{"formula": "Rb2WMoN4", "sg": "I-4", "xc": "HSE06", "calculated energy band gap [eV]": 0.00}
{"formula": "Rb2ZnCo3F12", "sg": "P-1", "xc": "r2SCAN+U", "net magnetization [μB/atom]": 0.17}
{"formula": "Pt₃IrLa₂Si₄", "sg": "P4̄m2, tetragonal", "xc": "r2SCAN", "5d-projected local density of states at the Fermi level per eV per lanthanum atom": 0.73, "4f-projected local density of states at the Fermi level per eV per lanthanum atom": 0.093, "5d-projected local density of states at the Fermi level per eV per iridium atom": 0.93, "5d-projected local density of states at the Fermi level per eV per platinum atom": 0.32, "3p-projected local density of states at the Fermi level per eV per silicon atom": 0.34}
{"formula": "MnSO₄F", "sg": "C2/c, monoclinic", "xc": "r2SCAN+U", "magnitude of CQ(S) [MHz]": 2.90, "highest nuclear quadrupole resonance frequency of sulfur [MHz]": 1.46, "electric field gradient Vzz at F [×10²¹ V/m²]": 14.6, "F quadrupolar asymmetry parameter ηQ": 0.28}
{"formula": "MgSi", "sg": "Cmcm", "xc": "r2SCAN", "n(Si 3p) per atom summed over filled states": 3.6, "Si 3p-band center vs. EF (occupied states) [eV]": -3.78}
{"formula": "Al₈Ag₃Ba₃", "sg": "Immm, orthorhombic", "xc": "r2SCAN", "worst-axis resistivity scaling figure of merit ρ0 × λ [×10⁻¹⁶ Ω m²]": 33.7}
{"formula": "RbReCl4", "sg": "Cmcm", "xc": "r2SCAN+rVV10", "mh* along a [m_e]": 2.6, "hole mass parallel to the c-axis [m_e]": 3.4, "m*h,b [m_e]": 26}
{"formula": "CeZr7O16", "sg": "P1", "xc": "r2SCAN", "mean Ce Bader volume [Å³]": 14.7, "mean Zr Bader volume [Å³]": 10.1, "mean O Bader volume [Å³]": 12.9}
{"formula": "PaIn₂LiS₆", "sg": "R3, rhombohedral", "xc": "r2SCAN", "E_above_hull [meV atom⁻¹]": 80, "cohesive energy per atom [eV/atom]": 4.24, "calculated density [g/cm^3]": 4.84, "formation enthalpy with spin-orbit coupling [eV/atom]": -1.194}
{"formula": "RbAmPS4", "sg": "P21/m", "xc": "r2SCAN+rVV10", "net magnetization [μB/atom]": 1.00}
{"formula": "Fr3Rb2AuSb2", "sg": "R-3m", "xc": "r2SCAN+rVV10", "n(Rb 4p) per atom summed over filled states": 6.0, "band center ε_4p − E_VBM of occupied Rb states [eV]": -12.31, "n(Au 5d) per atom summed over filled states": 9.8, "band center ε_5d − E_VBM of occupied Au states [eV]": -3.67, "n(Sb 5s) per atom summed over filled states": 1.8, "band center ε_5s − E_VBM of occupied Sb states [eV]": -7.94}
{"formula": "CaRh2In9", "sg": "P6/mmm", "xc": "r2SCAN", "mean Ca Bader volume [Å³]": 19.2, "mean Rh Bader volume [Å³]": 20.3, "mean In Bader volume [Å³]": 25.1}